DFT results

Ta2W3Mo2 (R-3m), (10-11) surface, 11.4 Å film
functional: MS1
average DOS within approximately ±0.2 eV of the Fermi level: 0.707 states/eV per atom

Ag2Cu3NiSn2 (Pmm2)
functional: DFT (r2SCAN)
average DOS within approximately ±0.4 eV of the Fermi level: 0.348 states/eV per atom

Sn4Zn4Te7Se (Cm)
functional: DFT (LDA)
remark: doubtful
average DOS within approximately ±0.4 eV of the Fermi level: 0.118 states/eV per atom

černýite (Cu2CdSnS4), Nb atom occupying a Cd lattice site, 1 out of 4
functional: PET-OMat-S (machine-learned potential)
substitutional energy: 0.35 eV

HfS2 (R-3m), 2D slab, 1 layer thick
functional: evGW0@PBEsol
calculated lowest direct bandgap: 3.850 eV

Hf4RuRh3 (I4/mmm)
functional: SOGGA
average DOS within approximately ±0.4 eV of the Fermi level: 0.766 states/eV per atom

La3AlO (Cmcm)
functional: DFT (r2SCAN)
E_f: -1.37 eV atom⁻¹

Nb2CrRu (110) (P4/mmm), slab thickness = 6.6 Å
functional: mBEEF
work function φ: 4.43 eV

HgZn3S3Te (Cm), In atom occupying a Hg lattice site, 1 out of 4
functional: DFT (r2SCAN)
b-axis lattice constant: 3.994 Å
cell length c: 6.934 Å
average nearest-neighbor distance at the 4-coordinate dopant site: 2.702 Å
change in cell volume per atom: 0.124 %

Ti3VC2 (P63/mmc), neutral vanadium antisite on the Ti site (6-fold site), 48-atom supercell
functional: r2SCAN+rVV10
remark: doubtful: the cells may differ in a second way, such as a distortion that only some of them made, so their differences needn't come from the stated change
average DOS within approximately ±0.4 eV of the Fermi level: 0.647 states/eV per atom

Ti4CrN5 (001) (I4/mmm), slab thickness = 10.4 Å
functional: PBEsol+DMFT
remark: not the ground state
largest screened d-shell local moment in the paramagnetic phase: 2.282 Bohr magnetons
largest unscreened (instantaneous) d-shell local moment: 2.728 Bohr magnetons

Sc2SnN (11-20) (P63/mmc), slab thickness = 4.9 Å
functional: DFT (LDA)
calculated band gap: 0.00 eV

A15 Mo3Al (Pm-3n), Bi atom occupying an Al lattice site, 1 out of 8
functional: DFT (r2SCAN)
substitutional energy: 2.88 eV

InGa6P4As3 (Cm), neutral As vacancy (site 3 of 3), 42-atom cell
functional: DFT (r2SCAN)
average outward displacement of the defect's nearest neighbors: -0.234 Å
largest atomic shift in the host crystal: 0.308 Å

inverse Heusler Fe2CoGe, Si atom occupying a Ge lattice site, 1 out of 8
functional: MACE-MPA-0 (machine-learned potential)
substitutional energy: -0.78 eV

Mg2Pb3S3Se2 (R-3m), (11-20) surface, 6.0 Å film
functional: AM05
E_vac − E_CBM: 4.07 eV